DFT results

compound	symmetry	system	functional	remark	frequency of the lowest Γ-point optical mode (negative values denote imaginary frequencies) [1/cm]
tetragonal Cd2MnZn4	I4/mmm, #139	-	GGA-PBEsol	not the ground state	40.16
monoclinic Br2ClCs2IPd	Pm, #6	-	GGA-PBEsol	-	45.02
cubic B12Yb	Fm-3m, #225	cell parameters taken from PuB12	r²SCAN	-	53.52
Na2SnBr4	Cmmm	-	LDA	-	38.89
CoNi4	I4/m	-	GGA-PBEsol	-	210.6
tetragonal GePbTe6	P4/mmm, #123	-	MACE-MPA-0 (machine-learned potential)	-	-90.35
orthorhombic BaBiCuS3	Cmcm, #63	-	MACE-MPA-0 (machine-learned potential)	-	30.62
hexagonal Ga3Ge2RuSc3	P-62m, #189	-	MACE-MPA-0 (machine-learned potential)	-	99.19
CdHgZn2Te4	Pm	-	Stillinger-Weber (force field)	-	46.31
Co2NiSi2	R3m	-	GGA-PBEsol	-	185.6
monoclinic AlGe2O7Sc	C2, #5	-	GGA-PBEsol	-	37.84
BaSiV2O8	P-3m1	-	CHGNet 0.3.0 (machine-learned potential)	-	-58.94
orthorhombic BrF3Rb4	Pmmm, #47	-	SevenNet-l3i5 (machine-learned potential)	-	-40.32
trigonal Al6AsN4P	P3m1, #156	-	GGA-PBEsol	-	32.91
orthorhombic PbSe2Zn	Pmmn, #59	-	rev-vdW-DF2	-	13.13
rhombohedral AgInS	R-3m, #166	-	PET-OMat-S (machine-learned potential)	-	-53.39
trigonal OsV2	P-3m1, #164	-	SOGGA11	-	199.8
cubic Ba3GeO	Pm-3m, #221	-	HSE	-	28.11
monoclinic FeNiPd2	P2/m, #10	-	PET-OMat-S (machine-learned potential)	-	74.03
tetragonal Co5Fe2Ni	I4/mmm, #139	-	GGA-PBEsol	-	119.5
orthorhombic AlCoRh	Fmmm, #69	-	SevenNet-0 (machine-learned potential)	doubtful: it relaxed to a cell whose proportions differ from the given one's by over 8%	38.59
SbAlCl6	C2/m	-	PET-OMat-S+D3(BJ) (machine-learned potential)	-	18.76
monoclinic C9H3I2NO2S	C2/c, #15	-	rVV10	-	24.77
Ba2ZnAl	Imm2	-	GGA-PBEsol	-	50.19